Computed values

## Li3NpSn2S6 [C2/m]
DFT (r2SCAN) results
3p orbital population per S atom (occupied states): 4.7
occupied S 3p band centre relative to E_F: -3.09 eV

## Mn3Sn [Pmmn]
DFT (r2SCAN) results
3d orbital population per Mn atom (occupied states): 5.7
occupied Mn 3d band centre relative to E_F: -3.27 eV
5s orbital population per Sn atom (occupied states): 1.5
occupied Sn 5s band centre relative to E_F: -8.60 eV
5p orbital population per Sn atom (occupied states): 3.6
occupied Sn 5p band centre relative to E_F: -3.79 eV

## Ag6In2Mg [P4_2/mnm]
DFT (r2SCAN) results
4d orbital population per Ag atom (occupied states): 9.8
occupied Ag 4d band centre relative to E_F: -5.19 eV
5s orbital population per In atom (occupied states): 1.4
occupied In 5s band centre relative to E_F: -6.09 eV
5p orbital population per In atom (occupied states): 2.9
occupied In 5p band centre relative to E_F: -3.15 eV

## K3Ba2AmO6 [C2/m]
DFT (r2SCAN) results
3p orbital population per K atom (occupied states): 5.9
occupied K 3p band centre relative to the VBM: -13.40 eV
5p orbital population per Ba atom (occupied states): 5.9
occupied Ba 5p band centre relative to the VBM: -11.39 eV
6d orbital population per Am atom (occupied states): 1.5
occupied Am 6d band centre relative to the VBM: -2.69 eV

## Fe4Co8GaGe3 [R-3m]
DFT (r2SCAN) results
3d orbital population per Fe atom (occupied states): 6.6
occupied Fe 3d band centre relative to E_F: -3.66 eV
3d orbital population per Co atom (occupied states): 7.9
occupied Co 3d band centre relative to E_F: -2.55 eV
4s orbital population per Ga atom (occupied states): 1.3
occupied Ga 4s band centre relative to E_F: -8.06 eV

## Na2UO4 (sodium monouranate) [Pccn]
DFT (r2SCAN) results
6d orbital population per U atom (occupied states): 1.8
occupied U 6d band centre relative to the VBM: -3.22 eV
5f orbital population per U atom (occupied states): 2.5
occupied U 5f band centre relative to the VBM: -1.83 eV
2p orbital population per O atom (occupied states): 4.7
occupied O 2p band centre relative to the VBM: -2.07 eV

## BaClNO3 [Pnma]
DFT (r2SCAN) results
2p orbital population per O atom (occupied states): 4.5
occupied O 2p band centre relative to the VBM: -3.18 eV

## Ge5La5Ni2 [C2/m]
DFT (r2SCAN) results
5d orbital population per La atom (occupied states): 2.1
occupied La 5d band centre relative to E_F: -2.12 eV
4f orbital population per La atom (occupied states): 0.2
occupied La 4f band centre relative to E_F: -1.22 eV
3d orbital population per Ni atom (occupied states): 8.9
occupied Ni 3d band centre relative to E_F: -1.73 eV

## Sc2CrRu5B2 [P4/mbm]
DFT (r2SCAN) results
2p orbital population per B atom (occupied states): 2.4
occupied B 2p band centre relative to E_F: -4.00 eV

## Rb3CoO4 [Imm2]
r2SCAN+U results
4p orbital population per Rb atom (occupied states): 5.9
occupied Rb 4p band centre relative to the VBM: -10.55 eV
3d orbital population per Co atom (occupied states): 6.8
occupied Co 3d band centre relative to the VBM: -4.22 eV
2p orbital population per O atom (occupied states): 5.0
occupied O 2p band centre relative to the VBM: -2.54 eV

## CrCuO8W2 [C2/c]
r2SCAN+U results
2p orbital population per O atom (occupied states): 4.9
occupied O 2p band centre relative to the VBM: -5.29 eV

## La2Ni2Zn [Immm]
DFT (r2SCAN) results
5d orbital population per La atom (occupied states): 2.6
occupied La 5d band centre relative to E_F: -2.07 eV
4f orbital population per La atom (occupied states): 0.2
occupied La 4f band centre relative to E_F: -1.56 eV
3d orbital population per Ni atom (occupied states): 8.9
occupied Ni 3d band centre relative to E_F: -1.86 eV

## Ag2HgS2Se2Sn [Fmm2]
r2SCAN+rVV10 results
4d orbital population per Ag atom (occupied states): 9.8
occupied Ag 4d band centre relative to E_F: -3.40 eV
5d orbital population per Hg atom (occupied states): 10
occupied Hg 5d band centre relative to E_F: -6.92 eV
5s orbital population per Sn atom (occupied states): 1.2
occupied Sn 5s band centre relative to E_F: -8.76 eV

## La2U2S9 [Pmma]
DFT (r2SCAN) results
3p orbital population per S atom (occupied states): 4.4
occupied S 3p band centre relative to E_F: -3.09 eV

## B2Cu2Ni5Si [P4/mbm]
DFT (r2SCAN) results
2p orbital population per B atom (occupied states): 2.7
occupied B 2p band centre relative to E_F: -5.12 eV

## In7Pt2Sr [I4/mmm]
DFT (r2SCAN) results
5d orbital population per Pt atom (occupied states): 9.1
occupied Pt 5d band centre relative to E_F: -3.33 eV
5s orbital population per In atom (occupied states): 1.2
occupied In 5s band centre relative to E_F: -5.20 eV
5p orbital population per In atom (occupied states): 1.9
occupied In 5p band centre relative to E_F: -2.95 eV

## AlLaY [I4mm]
DFT (r2SCAN) results
5d orbital population per La atom (occupied states): 2.3
occupied La 5d band centre relative to E_F: -1.22 eV
4f orbital population per La atom (occupied states): 0.1
occupied La 4f band centre relative to E_F: -0.76 eV
4d orbital population per Y atom (occupied states): 2.0
occupied Y 4d band centre relative to E_F: -1.20 eV

## C10H9O3N2Cl·H2O [P1]
r2SCAN+rVV10 results
2p orbital population per C atom (occupied states): 2.6
occupied C 2p band centre relative to the VBM: -4.70 eV
1s orbital population per H atom (occupied states): 0.6
occupied H 1s band centre relative to the VBM: -5.76 eV
2p orbital population per O atom (occupied states): 4.8
occupied O 2p band centre relative to the VBM: -3.54 eV

## CsNiPO4·6H2O [F-43m]
r2SCAN+U results
5p orbital population per Cs atom (occupied states): 6.0
occupied Cs 5p band centre relative to the VBM: -6.51 eV
3d orbital population per Ni atom (occupied states): 8.2
occupied Ni 3d band centre relative to the VBM: -1.72 eV
1s orbital population per H atom (occupied states): 0.4
occupied H 1s band centre relative to the VBM: -7.03 eV

## HfOS (hafnium oxysulfide) [P4/nmm]
DFT (r2SCAN) results
5d orbital population per Hf atom (occupied states): 1.9
occupied Hf 5d band centre relative to the VBM: -4.06 eV
2p orbital population per O atom (occupied states): 4.9
occupied O 2p band centre relative to the VBM: -4.57 eV
3p orbital population per S atom (occupied states): 4.6
occupied S 3p band centre relative to the VBM: -2.75 eV

## Al2CS [I-42d]
DFT (r2SCAN) results
3p orbital population per Al atom (occupied states): 1.5
2p orbital population per C atom (occupied states): 3.9
occupied C 2p band centre relative to the VBM: -1.67 eV
3p orbital population per S atom (occupied states): 4.7
occupied S 3p band centre relative to the VBM: -3.45 eV

## BaBiF5 [C2/c]
DFT (r2SCAN) results
5p orbital population per Ba atom (occupied states): 5.9
occupied Ba 5p band centre relative to the VBM: -9.80 eV
6s orbital population per Bi atom (occupied states): 1.9
occupied Bi 6s band centre relative to the VBM: -7.19 eV
6p orbital population per Bi atom (occupied states): 1.0
occupied Bi 6p band centre relative to the VBM: -4.12 eV

## PaRb3S8Sc3 [R-3m]
r2SCAN+rVV10 results
4p orbital population per Rb atom (occupied states): 6.0
occupied Rb 4p band centre relative to the VBM: -12.39 eV
3d orbital population per Sc atom (occupied states): 1.6
6d orbital population per Pa atom (occupied states): 2.5
5f orbital population per Pa atom (occupied states): 1.8
occupied Pa 5f band centre relative to the VBM: -1.44 eV

## TlCr3V2S8 [Cm]
DFT (r2SCAN) results
6s orbital population per Tl atom (occupied states): 1.9
occupied Tl 6s band centre relative to the VBM: -5.04 eV
6p orbital population per Tl atom (occupied states): 0.9
3d orbital population per Cr atom (occupied states): 4.7
occupied Cr 3d band centre relative to the VBM: -2.62 eV
3d orbital population per V atom (occupied states): 3.7